Compound	Symmetry	Theory	Calculated energy band gap [eV]
ordered Ba0.5Sr0.5Cl2	P4/mmm	LDA	5.3